DFT results

crystal & symmetry & system & functional & remark & highest-frequency Γ mode without LO–TO splitting [cm^-1] \\
\hline
Rb5AgO2Te & P4/mmm & - & HISS & without LO-TO splitting & 532 \\
NaRa2O6Br & Fm-3m & - & DFT (PBEsol) & without LO-TO splitting & 627 \\
CdGaAlSSe$_3$ & P1 & - & SevenNet-0 (machine-learned potential) & without LO-TO splitting & 383 \\
In$_2$Ge$_2$Te$_7$ & Fd-3m & - & MACE-MPA-0 (machine-learned potential) & without LO-TO splitting & 127 \\
Au$_2$In$_2$Sb & P-3m1 & - & DFT (r2SCAN) & without LO-TO splitting & 136 \\
PdSe2I6 & P-1 & at 4 GPa & rVV10 & without LO-TO splitting & 226 \\
V2Sn & I4/mmm & - & DFT (PBEsol) & without LO-TO splitting & 276 \\
LiFeO$_6$Cl & P312 & - & PBE0 & without LO-TO splitting & 848 \\
KMgBi & P4/nmm & - & DFT (LDA) & without LO-TO splitting & 255 \\
Al$_5$P$_2$AsBi$_2$ & I-4m2 & - & PET-MAD-S 1.6 (machine-learned potential) & without LO-TO splitting & 422 \\
LiYS$_2$ & I4$_1$/amd & (001) biaxial strain, ε = -0.8% & DFT (PBEsol) & without LO-TO splitting & 308 \\
SnSi$_3$Ge$_4$ & P3m1 & P = 1.5 GPa & DFT (r2SCAN) & without LO-TO splitting & 465 \\